Simulation summary

Ba₂NH (barium hydride nitride) [R-3m], hydrogen self-interstitial, in the growth that favours it most
functional: r²SCAN with HSE06 band edges
formation energy with Fermi level in mid gap: -0.28 eV

Ag₂Zn₃F₈ [C2/m], silver self-interstitial, in the growth that favours it most
functional: r²SCAN with HSE06 band edges
formation energy with Fermi level in mid gap: 0.37 eV

Ca2BiO2(AsO4) [Cmc21], Ca on Bi's site, in the growth that favours it most
functional: r²SCAN with HSE06 band edges
formation energy with Fermi level in mid gap: -0.09 eV

BaNiO₂ [Cmcm], manganese substitutional on nickel, in the growth that favours it most
functional: r²SCAN with HSE06 band edges
formation energy with Fermi level in mid gap: 0.92 eV

ordered AgGaSe₁.₅S₀.₅ [C2], manganese substitutional on gallium, in the growth that favours it most
functional: r²SCAN with HSE06 band edges
remark: further charges may be stable
formation energy with Fermi level in mid gap: 0.38 eV

MgZn7O8 [P3m1], Cl on O's site, site 1b at 1/3 2/3 0.88, in the growth that favours it most
functional: r²SCAN with HSE06 band edges
remark: further charges may be stable
formation energy with Fermi level in mid gap: -0.48 eV

ordered Hf₀.₇₅Ti₀.₂₅O₂ [P-1], titanium self-interstitial, in the growth that favours it most
functional: r²SCAN with HSE06 band edges
remark: further charges may be stable
formation energy with Fermi level in mid gap: -0.70 eV

ordered LiTa₀.₁₂₅Nb₀.₈₇₅O₃ [R3], oxygen vacancy, site 9b at 0.02 0.67 0.22, in the growth that favours it most
functional: r²SCAN with HSE06 band edges
remark: further charges may be stable
formation energy with Fermi level in mid gap: -0.71 eV

BaHf(BO₃)₂ [R-3c], potassium substitutional on barium, in the growth that favours it most
functional: r²SCAN with HSE06 band edges
remark: further charges may be stable
formation energy with Fermi level in mid gap: -0.66 eV

WSb₂O₆ [P-1], niobium substitutional on tungsten, site 2i at 0.27 0.77 -0.0, in the growth that favours it most
functional: r²SCAN with HSE06 band edges
remark: further charges may be stable
formation energy with Fermi level in mid gap: 0.75 eV

BiB₃O₆ (BIBO) [Pca2₁], germanium substitutional on boron, site 4a at 0.0 0.82 0.08, in the growth that favours it most
functional: r²SCAN with HSE06 band edges
formation energy with Fermi level in mid gap: 1.43 eV

ordered Hf₀.₇₅Zr₀.₂₅O₂ [P-1], manganese substitutional on hafnium, site 2i at 0.22 0.21 0.98, in the growth that favours it most
functional: r²SCAN with HSE06 band edges
remark: further charges may be stable
formation energy with Fermi level in mid gap: 0.89 eV

Ba2Sn [Pnma], Gd on Ba's site, site 4c at 0.15 0.25 0.58, in the growth that favours it most
functional: r²SCAN with HSE06 band edges
remark: further charges may be stable
formation energy with Fermi level in mid gap: 0.16 eV

Sr₂GaNbO₆ [I4/m], magnesium substitutional on gallium, in the growth that favours it most
functional: r²SCAN with HSE06 band edges
formation energy with Fermi level in mid gap: -0.39 eV

Y₄Ti₃GeO₁₄ [R-3m], antimony substitutional on germanium, in the growth that favours it most
functional: r²SCAN with HSE06 band edges
formation energy with Fermi level in mid gap: -0.94 eV

Cu₂ZnSnSeS₃ [P1], manganese substitutional on tin, in the growth that favours it most
functional: r²SCAN with HSE06 band edges
remark: further charges may be stable
formation energy with Fermi level in mid gap: 0.69 eV

cotunnite-type barium difluoride, lanthanum substitutional on barium, in the growth that favours it most
functional: r²SCAN with HSE06 band edges
remark: further charges may be stable
formation energy with Fermi level in mid gap: -2.34 eV

Na₂Sb₄O₇ [C2/c], tin substitutional on antimony, site 8f at 0.14 0.25 0.68, in the growth that favours it most
functional: r²SCAN with HSE06 band edges
formation energy with Fermi level in mid gap: 1.01 eV

ZrSnF₆ [P2/c], antisite tin on the zirconium sublattice, in the growth that favours it most
functional: r²SCAN+rVV10 with HSE06 band edges
remark: further charges may be stable
formation energy with Fermi level in mid gap: 0.53 eV

ordered Hf₀.₅Ti₀.₅O₂ [P-1], cerium substitutional on hafnium, in the growth that favours it most
functional: r²SCAN with HSE06 band edges
remark: further charges may be stable
formation energy with Fermi level in mid gap: 0.52 eV

Ca₂TiO₄ [Pnma], calcium self-interstitial, in the growth that favours it most
functional: r²SCAN with HSE06 band edges
remark: further charges may be stable
formation energy with Fermi level in mid gap: -0.38 eV

SrGeTeO6 [P312], Sb on Ge's site, in the growth that favours it most
functional: r²SCAN with HSE06 band edges
remark: further charges may be stable
formation energy with Fermi level in mid gap: -0.26 eV

Ta₂O₅ (ditantalum pentoxide) [Cm], niobium substitutional on tantalum, site 2a at 0.48 0 0.45, in the growth that favours it most
functional: r²SCAN with HSE06 band edges
remark: further charges may be stable
formation energy with Fermi level in mid gap: 1.89 eV

K₄SnO₄ (potassium orthostannate) [P-1], barium substitutional on potassium, site 2i at 0.26 0.91 0.33, in the growth that favours it most
functional: r²SCAN with HSE06 band edges
remark: further charges may be stable
formation energy with Fermi level in mid gap: -0.76 eV

ordered Mg₀.₂₅Cd₀.₅Zn₀.₂₅O [Imma], interstitial hydrogen, in the growth that favours it most
functional: r²SCAN with HSE06 band edges
formation energy with Fermi level in mid gap: 0.18 eV

BaGe₂O₅ (barium digermanate) [Cmce], antimony substitutional on germanium, site 8f at 0 0.17 0.82, in the growth that favours it most
functional: r²SCAN with HSE06 band edges
remark: further charges may be stable
formation energy with Fermi level in mid gap: -0.58 eV

Ba₃W₂O₉ [R-3c], chlorine substitutional on oxygen, site 18e at 0.85 0 0.25, in the growth that favours it most
functional: r²SCAN with HSE06 band edges
remark: further charges may be stable
formation energy with Fermi level in mid gap: 1.10 eV

BaTi₄O₉ (BT4) [Pmmn], potassium substitutional on barium, in the growth that favours it most
functional: r²SCAN with HSE06 band edges
formation energy with Fermi level in mid gap: 0.16 eV

alpha-germanium(II) telluride [R3m], gadolinium substitutional on germanium, in the growth that favours it most
functional: r²SCAN+rVV10 with HSE06 band edges
formation energy with Fermi level in mid gap: 1.23 eV

Li8Nb2O9 [P-1], F on O's site, site 2i at 0.02 0.36 0.86, in the growth that favours it most
functional: r²SCAN with HSE06 band edges
remark: further charges may be stable
formation energy with Fermi level in mid gap: -0.87 eV

Mg(NH3)2Cl2 [C2/m], Mn on Mg's site, in equilibrium with the phases into which the crystal would decompose
functional: r²SCAN+rVV10 with HSE06 band edges
remark: The perfect crystal gains by a distortion that a defect or a carrier set off in another calculation, so it is probably unstable at 0 K, and these numbers are for the undistorted form
formation energy with Fermi level in mid gap: 0.12 eV

Ca4PdN2 [Cmcm], P on N's site, in the growth that favours it most
functional: r²SCAN with HSE06 band edges
formation energy with Fermi level in mid gap: 1.12 eV